DFT results

harmonic transition-state theory on RPBE//rev-vdW-DF2 predicts that the reaction Ru(acac)3* → Ru(CH3C(O)CHC(CH2)O)(acac)2* + H* on Ru(0001) precovered with 3.8 NH per nm² (1.59 nm² cell, acac: acetylacetonate) (remark: may be too fast, as any rise to the separated fragments isn't counted; the reactant is unbound in this method, so this means little) has a log10(k_1/s⁻¹), forward step, T = 200 °C of 12.9, a log10(k_1/s⁻¹), forward step, T = 300 °C of 12.9 and a log10(k_1/s⁻¹), forward step, T = 400 °C of 13.0. harmonic transition-state theory on r2SCAN+rVV10//rev-vdW-DF2 gives the reaction Mo(C6H6)2* → Mo(C6H6)* + C6H6* on Mo(110) precovered with 1.1 C6H6 per nm² (1.75 nm² cell) (remark: the same calculation in rev-vdW-DF2 missed its lab check on clean surfaces' barriers; the barrier may be too high, as the path starts above the reactants' lowest state; a lower path, on which other bonds change too, may exist; the path may rise further; only an estimate, as no saddle converged; may be too fast, as any rise to the separated fragments isn't counted) a log10(k_1/s⁻¹), forward step, T = 200 °C of -3.5, a log10(k_1/s⁻¹), forward step, T = 300 °C of -0.8 and a log10(k_1/s⁻¹), forward step, T = 400 °C of 1.1.